Simulation summary

* Al2 Hf1 O6 Pb1 (P4/mmm): PBE electron effective mass 0.50 m_e
* F6 Na1 Sb1 (Fm-3m): PBEsol electron effective mass 0.93 m_e
* willemite-II Si3N4 (I-43d), -3% biaxial strain in the (110) plane: PBEsol electron effective mass 0.57 m_e [lab value: Si3N4 (amorphous): electron mass 0.5 m_e (film, approximate value)]
* Ba1 O6 Pb1 Sn2 (P4/mmm): mBJ electron effective mass 0.30 m_e
* Ba1 O6 Sr1 Zr2 (Imm2): PBEsol electron effective mass 0.63 m_e
* HfZrO4 (Pmmn): PBEsol (remark: doubtful: the differences between the cells may be largely numerical noise or rounding) electron effective mass 0.89 m_e
* orthorhombic Ag2SO4, biaxially strained by -2% in the (100) plane: r²SCAN electron effective mass 0.47 m_e
* ordered ZnSe0.5Te0.5 (Pm), biaxially strained by -2.25% in the (001) plane: r²SCAN electron effective mass 0.13 m_e
* beta-NaFeO2-type ZnGeN2, +3% equibiaxial strain in (001), other strain components zero: PBEsol electron effective mass 0.15 m_e
* ordered Ge0.1Si0.9 (I-4m2): vdW-DF-cx (remark: doubtful) electron effective mass 0.26 m_e
* MoSSe, sheet, +3% biaxial strain in its plane: PBEsol electron effective mass 0.42 m_e
* Al2 In1 Sb3 (P3m1), external pressure of 4.5 GPa: PBEsol+SOC electron effective mass 0.32 m_e